Crystal, Space group, System, Functional, Remark, Result
SbGa3P4, P3m1, -, HSE06, -, density of states within about 0.2 eV of the Fermi energy 0.152 states/eV per atom
ScGe2 (scandium digermanide), Cmcm, -, PBEsol, -, density of states within about 0.2 eV of the Fermi energy 0.384 states/eV per atom
WCu4, I4/mmm, -, LDA, doubtful, density of states within about 0.2 eV of the Fermi energy 0.449 states/eV per atom
MgLa2, Cmcm, "+1% biaxial strain in the (001) plane, other dimensions held", MS1, -, density of states within about 0.2 eV of the Fermi energy 1.121 states/eV per atom
Nb5Mo, Cmmm, -, r2SCAN, -, density of states within about 0.2 eV of the Fermi energy 1.185 states/eV per atom
Ir5Au, P4/mmm, -, r2SCAN+rVV10, -, density of states within about 0.2 eV of the Fermi energy 0.865 states/eV per atom
TaPt, Pmma, +1% uniaxial strain along [001], PBEsol, -, "density of states within about 0.2 eV of the Fermi energy 0.817 states/eV per atom; Fermi velocity averaged over the Fermi surface 3.898 10⁵ m/s; energy relative to the unstrained structure 1.714 meV/atom; σ (uniaxial, tension positive) 3.457 GPa"
TiTaWMo, Cmm2, -, AM05, -, density of states within about 0.2 eV of the Fermi energy 1.093 states/eV per atom; Fermi velocity averaged over the Fermi surface 3.823 10⁵ m/s